Calculated properties

* *NH2NH → *NHNH + *H over Mo(110): harmonic transition-state theory on rev-vdW-DF2 (remark: this method missed its lab check on barriers) 200 °C forward rate constant, log10(k/s⁻¹) 5.1, 300 °C forward rate constant, log10(k/s⁻¹) 6.6, 400 °C forward rate constant, log10(k/s⁻¹) 7.6, log10 of the reverse rate constant in s⁻¹ at 300 °C, per site at unit coverages -2.0
* elementary step acac* + CH3OH* -> Hacac* + CH3O* on the Ru(0001) surface, Hacac: acetylacetone (enol), acac: acetylacetonate: harmonic transition-state theory on rev-vdW-DF2 (remark: this method missed its lab check on barriers) log10 of the forward rate constant in s⁻¹ at 200 °C, per site at unit coverages 11.7, log10 of the forward rate constant in s⁻¹ at 300 °C, per site at unit coverages 11.7, log10 of the forward rate constant in s⁻¹ at 400 °C, per site at unit coverages 11.8, log10 of the reverse rate constant in s⁻¹ at 300 °C, per site at unit coverages 11.3